At the MACE-MPA-0 (machine-learned potential) level, Ag$_{4}$CuCl$_{5}$ in R3m shows a c$_{44}$ of 2.48 GPa, a Poisson's ratio (Voigt–Reuss–Hill average) of 0.450, a longitudinal acoustic velocity (polycrystalline average) of 2.885 km s⁻¹, a polycrystalline transverse sound velocity of 0.872 km s⁻¹ and an elastic Debye temperature θ$_{D}$ of 99.71 K.
At the DFT-PBEsol level, ZrTi6C2N5 in Cm shows a DOS near E$_{F}$ (about ±0.4 eV) of 0.341 states/eV per atom.
According to DFT-PBEsol, CoNiGe$_{2}$Si$_{2}$ in R3m has a formation energy per atom of -0.37 eV/atom.
According to DFT-r2SCAN, W$_{2}$Co$_{3}$PtNi$_{2}$ in Pmm2 (+1.5% uniaxial strain along [001]) has a longest Co–X distance (X = first-shell neighbor) of 2.841 angstrom and a mean transverse normal strain of -0.559 %.